[ωB97M-V/SMD//B3LYP-D4 with no outer waters] [Pt(C₁₀H₁₂N₂O₈)]²⁻ dissolved in water, square planar, singlet, ligand bound by 2 amine N and 2 carboxyl O; ligand, in any protonation state: ethylenediaminetetraacetate: IAO partial charge of Pt = 0.79 e, intrinsic atomic orbital charge on the ethylenediaminetetraacetate ligand = -2.79 e